Simulation summary

We ran PET-MAD-S 1.6 (machine-learned potential) on the (11-20) surface of AuAgI2 [R3m] (6.8 Å film) (remark: doubtful: the cells may differ in a second way, such as a distortion that only some of them made, so their differences needn't come from the stated change) and found that its E_surf is -0.03 J/m^2.